Computed values

[r²SCAN+rVV10] AlSe in R3m: ρ_calc = 3.52 g cm⁻³, energy relative to competing phases = 11 meV atom⁻¹, cohesion energy = 4.04 eV atom⁻¹
[r²SCAN+U] NpWO6 in P4: ρ_calc = 7.02 g cm⁻³, energy relative to competing phases = 45 meV atom⁻¹
[r²SCAN] ThMgAsN in R-3m: ρ_calc = 7.06 g cm⁻³, energy relative to competing phases = -64 meV atom⁻¹, cohesion energy = 5.31 eV atom⁻¹
[r²SCAN] ThSiO4 in I41/amd: ρ_calc = 6.65 g cm⁻³, energy relative to competing phases = -19 meV atom⁻¹, cohesion energy = 7.29 eV atom⁻¹ [experiment: density 6.7 g/cm³ (thorite)]
[r²SCAN] Sr4GeSiB4O14 in P-4: ρ_calc = 4.38 g cm⁻³, energy relative to competing phases = 39 meV atom⁻¹, cohesion energy = 6.22 eV atom⁻¹
[r²SCAN+rVV10] K5Re(CN)6 in C2/m: ρ_calc = 2.83 g cm⁻³, energy relative to competing phases = -72 meV atom⁻¹, cohesion energy = 5.39 eV atom⁻¹
[r²SCAN] ZrTaPt2Zn2 in Pmmn: ρ_calc = 13.15 g cm⁻³, energy relative to competing phases = 36 meV atom⁻¹, cohesion energy = 5.34 eV atom⁻¹, DOS at the Fermi level = 0.41 per eV per atom
[r²SCAN+rVV10] HgSbF6 in P-1: ρ_calc = 5.80 g cm⁻³, energy relative to competing phases = 100 meV atom⁻¹, cohesion energy = 3.25 eV atom⁻¹
[r²SCAN] TmAgSe2 in P-3m1: ρ_calc = 7.70 g cm⁻³, energy relative to competing phases = 12 meV atom⁻¹ [experiment: TmAgSe2 (orthorhombic, AgErSe2 type, P212121): density 7.35 g/cm³ (X-ray density)]
[r²SCAN] PrAuAl in Pnma: ρ_calc = 8.94 g cm⁻³, energy relative to competing phases = -6 meV atom⁻¹, DOS at the Fermi level = 0.75 per eV per atom
[r²SCAN] Tm6C2O2N in P-3m1: ρ_calc = 10.41 g cm⁻³, energy relative to competing phases = 35 meV atom⁻¹, DOS at the Fermi level = 0.28 per eV per atom
[r²SCAN] ScAlN2 in Pna21: ρ_calc = 3.42 g cm⁻³, energy relative to competing phases = 177 meV atom⁻¹, cohesion energy = 6.03 eV atom⁻¹